PBEsol+SOC run on Ni2FeTa (space group I4/mmm) finished: electronic density of states near the Fermi level (within about 0.4 eV) = 0.798 states/eV per atom, largest atomic spin magnetic moment = 1.764 μB, maximum absolute local orbital moment = 0.077 μB